First-principles data

Sr2LuInTe4 in P2/m by PET-OMat-S (machine-learned potential) => average volume per atom 35.2 Å^3/atom